DFT results

| Compound | Functional | Remark | Formation energy [eV] |
|---|---|---|---|
| defect complex of a threefold-coordinated vacancy with adjacent titanium and strontium impurities in HfO$_{2}$ at Δμ(O) = −2 eV | r2SCAN (Freysoldt) | Fermi level 2 eV below the conduction edge | 2.03 |